DFT results

PET-MAD-S 1.6 (machine-learned potential) predicts that AgAuCuNbTe4 (P222) has a volume per atom of 30.0 Å³ per atom.